According to DFT-HSE06, gold at the tantalum position (Au_Ta) in orthorhombic Ta₃N₅ (occupying 8f with 6 N neighbours at an average 2.09 Å) has a distance between Au and its nearest neighbor N in the 0 charge state of 2.06 angstrom, an Au off-site displacement, q = 0 of 0.11 angstrom, a distance between Au and its nearest neighbor N in the -2 charge state of 1.99 angstrom, an Au off-site displacement, q = -2 of 0.61 angstrom, a distance between Au and its nearest neighbor N in the -4 charge state of 1.99 angstrom and an Au off-site displacement, q = -4 of 1.21 angstrom.